First-principles data

## MgAgSb (F-43m), (331) surface
DFT (r2SCAN) results
remark: perhaps lowered by a distortion
specific surface energy: 0.74 J/m2

## monoclinic BiInS2 (No. 11), (101) facet
r2SCAN+rVV10 results
specific surface energy: 0.43 J/m2

## B2O3-II, (110) facet
DFT (r2SCAN) results
specific surface energy: 0.63 J/m2
lab value: B2O3 (phase not stated): mean surface energy 0.096 J/m² (solid)

## DyCuIn (P-62m), (20-21) surface
DFT (r2SCAN) results
specific surface energy: 1.29 J/m2

## orthorhombic V2C (No. 62), (301) facet
DFT (r2SCAN) results
specific surface energy: 3.17 J/m2

## orthorhombic Ga2AlAs3 (No. 36), (110) facet
DFT (r2SCAN) results
specific surface energy: 0.66 J/m2

## monoclinic Ag2PS3 (No. 14), (10-2) facet
DFT (r2SCAN) results
specific surface energy: 0.28 J/m2

## ZnSc2S4 thiospinel, (310) facet
DFT (r2SCAN) results
specific surface energy: 0.78 J/m2

## rhombohedral SbTe3 (No. 166), (0001) facet
r2SCAN+rVV10 results
specific surface energy: 0.18 J/m2

## orthorhombic BaSnS3 (No. 62), (110) facet
DFT (r2SCAN) results
specific surface energy: 0.42 J/m2

## NF3 (R3c), (11-20) surface
r2SCAN+rVV10 results
specific surface energy: 0.07 J/m2

## 3R-GaSe, (11-20) facet
r2SCAN+rVV10 results
specific surface energy: 0.84 J/m2

## monoclinic CaBi2O4 (No. 15), (10-1) facet
DFT (r2SCAN) results
specific surface energy: 0.28 J/m2

## tetragonal PtO, (210) facet
DFT (r2SCAN) results
specific surface energy: 1.17 J/m2

## trigonal Ga4B39N32 (No. 164), (0001) facet
DFT (r2SCAN) results
specific surface energy: 0.06 J/m2

## TlSb2O6 (P42/mnm), (001) surface
DFT (r2SCAN) results
specific surface energy: 0.44 J/m2